1. ZnInGaO4 in R3m, rhombohedral, Hf_In, ordered model, q = +1: r²SCAN d(Hf–O) for the 6 closest O atoms 2.10 Å, Hf–O bond-stretching force constant (6 nearest O neighbours) 4.9 eV/Å²
2. SiO2 (amorphous) with 2.1 × 10¹⁴ OSiMe3/cm² and 2.1 × 10¹⁴ OH/cm², etch step (*O)3Si(OH) + HF(g) → (*O)3SiF + H2O(g) (HF replacing OH), Si site with initial Si-O bond lengths of 1.60, 1.61, 1.62 and 1.65 Å, cleavage of the 1.62 Å bond, 1.45 nm² surface cell: transition-state theory on HSE06-D3(BJ)//r²SCAN+rVV10 (remark: r2SCAN+rVV10 missed its lab check on barriers; one patch of a glass that a learned potential made; one site of one small amorphous model) log10 reaction rate (s⁻¹ per free site, from gas, 1 Torr, 25 °C) -10.0, log10 reaction rate (s⁻¹ per free site, from gas, 1 Torr, 250 °C) -4.8, log10 reaction rate (s⁻¹ per free site, from gas, 1 Torr, 600 °C) -2.0, log base 10 of the per-second reaction rate constant of the adsorbed species at 25 °C -6.9, log base 10 of the per-second reaction rate constant of the adsorbed species at 250 °C 1.2, log base 10 of the per-second reaction rate constant of the adsorbed species at 600 °C 5.5